Simulation summary

Q: What does DFT-r2SCAN give for orthorhombic MgCd2SSe2 (Cmc21) (remark: doubtful: it includes the strain energy of another functional's geometry)?
A: The E_f is -1.03 eV/atom.

Task: estimate the DFT-r2SCAN result for alpha′-Ag3In (Pm-3m) (under uniaxial strain of +1.2% in the [110] direction).
Answer: electronic DOS in a window of about ±0.2 eV centered on the Fermi energy 0.282 states/eV per atom, ⟨vF⟩ 12.87 10⁵ m/s, strain energy 0.384 meV per atom and tension-positive uniaxial stress 0.604 GPa